Simulation summary

Within DFT (r2SCAN), LaRhC$_2$ (lanthanum rhodium carbide) [P4$_1$] is found to have an enthalpy of formation of -0.45 eV atom⁻¹.
La$_2$Y$_2$O (lanthanum yttrium oxide) [P4/mmm] was studied in DFT (r2SCAN), where its enthalpy of formation equals -1.23 eV atom⁻¹.
Within DFT (r2SCAN), Ca$_2$Fe$_2$O$_7$ (calcium iron oxide) [Fd-3m] is found to have an enthalpy of formation of -1.98 eV atom⁻¹.
Hg$_{16}$Cd$_{15}$ReO$_{16}$Se$_{16}$ [P1] was studied in DFT (r2SCAN), where its enthalpy of formation equals -0.60 eV atom⁻¹.
Y$_3$ZnN (yttrium zinc nitride) [Pm-3m] was studied in DFT (r2SCAN), where its enthalpy of formation equals -0.92 eV atom⁻¹.
CaNiRuGe$_2$ (calcium nickel ruthenium germanide) [I-4m2] was studied in DFT (r2SCAN), where its enthalpy of formation equals -0.57 eV atom⁻¹.
Within r²SCAN+rVV10, Mg$_4$TiN$_4$ (magnesium titanium nitride) [Cmcm] is found to have an enthalpy of formation of -1.12 eV atom⁻¹.
Within r²SCAN+rVV10, KAg$_3$Te$_2$ (potassium silver telluride) [P-1] is found to have an enthalpy of formation of -0.44 eV atom⁻¹.
Within DFT (r2SCAN), rubidium molybdate [C2/m] is found to have an enthalpy of formation of -2.27 eV atom⁻¹. When Rb2MoO4 (C2/m) is measured, the formation enthalpy is -1493.7 kJ/mol.
BaRh$_2$B$_2$ (barium rhodium boride) [I4/mmm] was studied in DFT (r2SCAN), where its enthalpy of formation equals -0.58 eV atom⁻¹.
Within DFT (r2SCAN), PdCd [P4/mmm] is found to have an enthalpy of formation of -0.46 eV atom⁻¹.
Within r²SCAN+U, manganese antimonate [P321] is found to have an enthalpy of formation of -1.79 eV atom⁻¹.
Within DFT (r2SCAN), TbNiB$_4$ (terbium nickel boride) [I4/mmm] is found to have an enthalpy of formation of -0.65 eV atom⁻¹.
IrPt intermetallic [R-3m] was studied in DFT (r2SCAN), where its enthalpy of formation equals 0.03 eV atom⁻¹.
CsNaSe [P4/nmm] was studied in DFT (r2SCAN), where its enthalpy of formation equals -1.32 eV atom⁻¹.
MgNbBr6 [P-31c] was studied in r²SCAN+rVV10, where its enthalpy of formation equals -1.26 eV atom⁻¹.